NiY₂Zn (110) [P4/mmm, #123], film thickness 7.2 Å by r²SCAN -> computed energy band gap 0.00 eV
Li₂SiZn (0001) [P6₃/mmc, #194], film thickness 16.3 Å by HSE06 -> computed energy band gap 0.00 eV
SScTe [Cmcm, #63] by r²SCAN+SOC -> N(E) within ~0.4 eV of E_F 0.271 states/eV per atom
InPtSr (101̄0) [P6̄2m, #189], film thickness 6.6 Å by SOGGA -> computed energy band gap 0.00 eV
In₃La₃NiPt₂ [P6̄2m, #189] by OFR2 (remark: doubtful: it includes the strain energy of another functional's geometry) -> enthalpy of formation -0.90 eV/atom
ordered PbS₀.₁₂₅Se₀.₇₅Te₀.₁₂₅ [Cmmm, #65], Sb-for-Se substitution (site 2 of 2), 1 of 12 replaced by r²SCAN+rVV10 -> substitutional energy 1.98 eV
I₂La₂Pb [P3̄m1, #164], 2D sheet, layer count 3 by HISS+SOC (remark: doubtful: the gap is so narrow that the bands may be inverted) -> electron band mass 0.25 mₑ
SrPdAgSi2 [I-4m2], (100) surface, 6.5 Å film by GGA-PBEsol -> N(E) within ~0.2 eV of E_F 0.666 states/eV per atom
Al₂As₃Ga (100) [Pmn2₁, #31], film thickness 4.0 Å by r²SCAN+SOC -> ionisation energy 5.77 eV
AuLaS₂ (101̄0) [R3̄m, #166], film thickness 7.7 Å by HSE06 -> mean nearest-neighbour (NN) spacing 2.441 Å, film thickness t from the outermost nuclear positions 7.097 Å
N₂Si (110) [Pa3̄, #205], film thickness 9.4 Å by HSE06 -> mean nearest-neighbour (NN) spacing 1.583 Å, film thickness t from the outermost nuclear positions 9.360 Å, shortest interatomic distance 1.438 Å
beta-MgMoO4 [C2/m], Mn substituting for Mo (site 2 of 2), 1 in 4 by GGA-PBEsol -> substitutional energy 3.21 eV
CaMg₄NbO₆ [C2/m, #12] by r²SCAN -> enthalpy of formation -2.61 eV/atom
Al₄Co₅Mn [P4/mmm, #123], neutral interstitial C, 40 atoms per supercell, pure elements as reference by MACE-MPA-0 (machine-learned potential) -> E_f 1.70 eV
tetragonal CsAuBr3 perovskite [I4/mmm], (100) surface, 3.8 Å film by HSE06@PBE -> computed energy band gap 1.65 eV; vs measured: bulk CsAuBr3 (distorted perovskite, I4/mmm): optical gap = 1.6 eV (optical reflectivity)
SC16 AsGa, Pt-for-Ga substitution, 1 of 32 replaced by HSE06 (remark: doubtful: a missing or small moment may come from starting with too little spin, or none) -> computed E_LUMO − E_HOMO 0.000 eV